DFT results

crystal	case	functional	calculated smallest direct gap [eV]
vacancy-ordered double perovskite cesium hexachlorotellurate(IV)	-2.4% [110] uniaxial strain	GGA-PBEsol	2.815